Simulation summary

rhombohedral Sb, (0001)-oriented surface, 14.7 Å film / DFT (LDA) (remark: doubtful) / near-Fermi-level density of states (DOS, window half-width ≈ 0.2 eV) 0.104 states/eV per atom
monoclinic GeSi2N4 (P2_1/m, monoclinic), (0 1 0)-oriented surface, 4.4 Å film / PET-MAD-S 1.6 (machine-learned potential) / specific surface energy 2.84 J/m²
2H-SnS2 (P-3m1), sheet, 4 layers / DFT (LDA) / ionization energy 6.61 eV; vs measured: SnS2 (P-3m1): ionisation energy = 6.44 eV (single crystal, 300 K, slight surface contamination, possible band bending, XPS)
monoclinic KAgSiO3 (C2/c, monoclinic), (0 0 1)-oriented surface, 5.0 Å film / DFT-r2SCAN / specific surface energy 0.09 J/m²
GaAlO3 (R3c), (11-20) surface, 9.8 Å film / DFT-r2SCAN (remark: doubtful: it includes the strain energy of another functional's geometry) / specific surface energy 1.97 J/m²
WMo2 (P-3m1), under +1.2% of biaxial strain in the (0001) plane ({111} on the underlying cubic axes) / DFT-PBEsol / a-axis length 4.493 angstrom / unit cell dimension c 2.693 angstrom
orthorhombic ordered PtGe0.5Si0.5 (Pmc2_1, orthorhombic), (0 1 0)-oriented surface, 17.9 Å film / DFT-r2SCAN / specific surface energy 1.80 J/m²
rhombohedral graphite (C) (R-3m), sheet, 2 layers / rev-vdW-DF2 / cleavage energy 0.39 J/m²
CsCl-type SrCd, barium substitutional on strontium, 1 in 16 / optB88-vdW / near-Fermi-level density of states (DOS, window half-width ≈ 0.4 eV) 0.733 states/eV per atom
monoclinic Li2CS3 (C2/c, monoclinic) / DFT-PBEsol / electron effective mass m* 0.85 m_0
Bi3SbTe6 (Pm) / PBE+D3(BJ) / atomic volume 33.2 Å3/atom
rhombohedral ordered In0.5Ga0.5S (R3m, rhombohedral), 2D form, 4 layers / PBE+D3(BJ) / cleavage energy 0.31 J/m²